Computed values

Crystal, Method, Remark, Result
amorphous Al₀.₄₄Si₀.₃₉Ge₀.₁₇O₁.₇₈, r²SCAN+rVV10, a learned potential made the glass, material density 2.928 g/cm^3; E-modulus 85.4 GPa; average coordination number of the cations 4.20; average bond distance 1.727 Å; energy of formation -2.79 eV atom⁻¹
amorphous La91Zr9 oxide, r²SCAN+rVV10, a learned potential made the glass, material density 6.139 g/cm^3; E-modulus 80.2 GPa; average coordination number of the cations 6.30; average bond distance 2.423 Å; energy of formation -3.66 eV atom⁻¹
amorphous As₂₄Ge₁₁.₅Si₁₃Te₅₁.₅, HSE06 hybrid DFT, a learned potential made the glass, calculated E_gap (excl. tail states) 1.49 eV
amorphous Co74B26, r2SCAN meta-GGA, a learned potential made the glass, material density 8.209 g/cm^3; average CN 12.1; average bond distance 2.367 Å; energy of formation 0.00613 eV atom⁻¹